Calculated properties

According to r2SCAN, W3Ni2N [P4132] (at the r2SCAN equilibrium geometry) has a ballistic conductance per area (across the (001) plane) of 0.204 ×10¹⁵ S/m², a ballistic conductance per area (across the (110) plane) of 0.193 ×10¹⁵ S/m² and a ballistic conductance per area (across the (111) plane) of 0.196 ×10¹⁵ S/m². At the PBEsol level, Sc3Cu4Si4 [Immm] (r2SCAN structure, axes a < b < c) shows a ballistic conductance per area (across the (001) plane) of 0.192 ×10¹⁵ S/m², a ballistic conductance per area (across the (100) plane) of 0.319 ×10¹⁵ S/m², a ballistic conductance per area (across the (010) plane) of 0.268 ×10¹⁵ S/m², a ballistic conductance per area (across the (110) plane) of 0.324 ×10¹⁵ S/m², a ballistic conductance per area (across the (101) plane) of 0.310 ×10¹⁵ S/m² and a ballistic conductance per area (across the (011) plane) of 0.268 ×10¹⁵ S/m². According to r2SCAN, K6ZnBi5 [Pmmn] (r2SCAN-optimized geometry with lattice parameters a < c < b) (remark: without dispersion, so weakly bound layers or chains may lie too far apart; its Fermi surface is small, so slight doping could change this greatly) has a ballistic conductance per area (across the (001) plane) of 0.00454 ×10¹⁵ S/m², a ballistic conductance per area (across the (100) plane) of 0.0948 ×10¹⁵ S/m², a ballistic conductance per area (across the (010) plane) of 0.00733 ×10¹⁵ S/m², a ballistic conductance per area (across the (110) plane) of 0.0892 ×10¹⁵ S/m², a ballistic conductance per area (across the (101) plane) of 0.0855 ×10¹⁵ S/m² and a ballistic conductance per area (across the (011) plane) of 0.00626 ×10¹⁵ S/m². According to HSE06, ScPdZn [Cmcm] (r2SCAN structure, axes a < c < b) has a ballistic conductance per area (across the (001) plane) of 0.591 ×10¹⁵ S/m², a ballistic conductance per area (across the (100) plane) of 0.691 ×10¹⁵ S/m², a ballistic conductance per area (across the (010) plane) of 0.571 ×10¹⁵ S/m², a ballistic conductance per area (across the (110) plane) of 0.680 ×10¹⁵ S/m², a ballistic conductance per area (across the (101) plane) of 0.616 ×10¹⁵ S/m² and a ballistic conductance per area (across the (011) plane) of 0.556 ×10¹⁵ S/m². According to TASK, MgZn2-type ScRu2 (remark: not checked against measurements) has a ballistic conductance per area (across the (0001) plane) of 0.921 ×10¹⁵ S/m², a ballistic conductance per area (across the (10-10) plane) of 0.572 ×10¹⁵ S/m², a ballistic conductance per area (across the (11-20) plane) of 0.594 ×10¹⁵ S/m², a ballistic conductance per area (across the (10-11) plane) of 0.701 ×10¹⁵ S/m² and a ballistic conductance per area (mean over all planes) of 0.735 ×10¹⁵ S/m². At the r2SCAN+SOC level, α-NaHg (after r2SCAN structural relaxation, unit cell with c < a < b) shows a ballistic conductance per area (across the (111) plane) of 0.404 ×10¹⁵ S/m². At the r2SCAN level, Zr2Ga3 [Fdd2] (after r2SCAN structural relaxation, unit cell with c < a < b) shows a ballistic conductance per area (across the (001) plane) of 0.482 ×10¹⁵ S/m², a ballistic conductance per area (across the (100) plane) of 0.340 ×10¹⁵ S/m², a ballistic conductance per area (across the (010) plane) of 0.311 ×10¹⁵ S/m², a ballistic conductance per area (across the (110) plane) of 0.338 ×10¹⁵ S/m², a ballistic conductance per area (across the (101) plane) of 0.448 ×10¹⁵ S/m² and a ballistic conductance per area (across the (011) plane) of 0.463 ×10¹⁵ S/m². At the r2SCAN+SOC level, Sr3Al2Sn2 [Immm] (r2SCAN structure, axes a < b < c) shows a ballistic conductance per area (across the (001) plane) of 0.0542 ×10¹⁵ S/m², a ballistic conductance per area (across the (100) plane) of 0.213 ×10¹⁵ S/m², a ballistic conductance per area (across the (010) plane) of 0.178 ×10¹⁵ S/m², a ballistic conductance per area (across the (110) plane) of 0.205 ×10¹⁵ S/m², a ballistic conductance per area (across the (101) plane) of 0.208 ×10¹⁵ S/m² and a ballistic conductance per area (across the (011) plane) of 0.174 ×10¹⁵ S/m². At the r2SCAN+SOC level, SrHg3 [P63/mmc] (at the r2SCAN equilibrium geometry) shows a ballistic conductance per area (across the (0001) plane) of 0.427 ×10¹⁵ S/m², a ballistic conductance per area (across the (10-10) plane) of 0.398 ×10¹⁵ S/m², a ballistic conductance per area (across the (11-20) plane) of 0.404 ×10¹⁵ S/m² and a ballistic conductance per area (across the (10-11) plane) of 0.425 ×10¹⁵ S/m². According to HSE06, LaNiZn [P-62m] (at the r2SCAN equilibrium geometry) has a ballistic conductance per area (across the (0001) plane) of 0.587 ×10¹⁵ S/m², a ballistic conductance per area (across the (10-10) plane) of 0.384 ×10¹⁵ S/m², a ballistic conductance per area (across the (11-20) plane) of 0.386 ×10¹⁵ S/m² and a ballistic conductance per area (across the (10-11) plane) of 0.564 ×10¹⁵ S/m². According to HSE06, TiAs2 [Pnnm] (r2SCAN structure, axes c < a < b) has a ballistic conductance per area (across the (111) plane) of 0.104 ×10¹⁵ S/m². At the r2SCAN+SOC level, TiRe [Pm-3m] (remark: not checked against measurements) shows a ballistic conductance per area (across the (001) plane) of 1.17 ×10¹⁵ S/m², a ballistic conductance per area (across the (110) plane) of 1.10 ×10¹⁵ S/m², a ballistic conductance per area (across the (111) plane) of 1.11 ×10¹⁵ S/m² and a ballistic conductance per area (mean over all planes) of 1.13 ×10¹⁵ S/m². At the LAK level, L12 trinickel silicide (at the r2SCAN equilibrium geometry) shows a ballistic conductance per area (across the (001) plane) of 0.313 ×10¹⁵ S/m², a ballistic conductance per area (across the (110) plane) of 0.348 ×10¹⁵ S/m² and a ballistic conductance per area (across the (111) plane) of 0.351 ×10¹⁵ S/m². At the r2SCAN level, Hf2Ga3 [Fdd2] (after r2SCAN structural relaxation, unit cell with c < a < b) shows a ballistic conductance per area (across the (111) plane) of 0.451 ×10¹⁵ S/m². According to HSE06, HfRhSi [Pnma] (r2SCAN cell and atomic positions, with c > a > b) has a ballistic conductance per area (across the (111) plane) of 0.446 ×10¹⁵ S/m². According to r2SCAN, CsTe2O6 [Fd-3m] (at the r2SCAN equilibrium geometry) (remark: its Fermi surface is small, so slight doping could change this greatly) has a ballistic conductance per area (across the (001) plane) of 0.0448 ×10¹⁵ S/m², a ballistic conductance per area (across the (110) plane) of 0.0492 ×10¹⁵ S/m² and a ballistic conductance per area (across the (111) plane) of 0.0509 ×10¹⁵ S/m². According to r2SCAN+SOC, YMgTl [P-62m] (r2SCAN structure) has a ballistic conductance per area (across the (0001) plane) of 0.0695 ×10¹⁵ S/m², a ballistic conductance per area (across the (10-10) plane) of 0.0409 ×10¹⁵ S/m², a ballistic conductance per area (across the (11-20) plane) of 0.0404 ×10¹⁵ S/m² and a ballistic conductance per area (across the (10-11) plane) of 0.0648 ×10¹⁵ S/m². At the r2SCAN level, SrSn3 [R-3m] (r2SCAN structure) shows a ballistic conductance per area (across the (0001) plane) of 0.280 ×10¹⁵ S/m², a ballistic conductance per area (across the (10-10) plane) of 0.258 ×10¹⁵ S/m², a ballistic conductance per area (across the (11-20) plane) of 0.263 ×10¹⁵ S/m² and a ballistic conductance per area (across the (10-11) plane) of 0.259 ×10¹⁵ S/m². According to r2SCAN+SOC, Ag2ScAl [Fm-3m] (r2SCAN structure) has a ballistic conductance per area (across the (001) plane) of 0.504 ×10¹⁵ S/m², a ballistic conductance per area (across the (110) plane) of 0.520 ×10¹⁵ S/m² and a ballistic conductance per area (across the (111) plane) of 0.556 ×10¹⁵ S/m². According to r2SCAN+SOC, CaMgPb [Pnma] (r2SCAN structure, axes b < a < c) (remark: its Fermi surface is small, so slight doping could change this greatly) has a ballistic conductance per area (across the (111) plane) of 0.0478 ×10¹⁵ S/m². At the r2SCAN level, YNiB4 [I4/mmm] (r2SCAN structure) shows a ballistic conductance per area (across the (001) plane) of 0.330 ×10¹⁵ S/m², a ballistic conductance per area (across the (100) plane) of 0.326 ×10¹⁵ S/m², a ballistic conductance per area (across the (110) plane) of 0.320 ×10¹⁵ S/m², a ballistic conductance per area (across the (101) plane) of 0.341 ×10¹⁵ S/m² and a ballistic conductance per area (across the (111) plane) of 0.333 ×10¹⁵ S/m². According to LAK, B33 ZrNi (r2SCAN-optimized geometry with lattice parameters a < c < b) (remark: the lattice has imaginary phonons at 295 K in one or more functionals) has a ballistic conductance per area (across the (111) plane) of 0.509 ×10¹⁵ S/m². At the r2SCAN+SOC level, alpha′-Ag3In (at the r2SCAN equilibrium geometry) shows a ballistic conductance per area (across the (001) plane) of 0.785 ×10¹⁵ S/m², a ballistic conductance per area (across the (110) plane) of 0.838 ×10¹⁵ S/m² and a ballistic conductance per area (across the (111) plane) of 0.823 ×10¹⁵ S/m². At the PBEsol level, BaZnSn [P63/mmc] (r2SCAN structure) shows a ballistic conductance per area (across the (0001) plane) of 0.0657 ×10¹⁵ S/m², a ballistic conductance per area (across the (10-10) plane) of 0.124 ×10¹⁵ S/m², a ballistic conductance per area (across the (11-20) plane) of 0.125 ×10¹⁵ S/m² and a ballistic conductance per area (across the (10-11) plane) of 0.119 ×10¹⁵ S/m².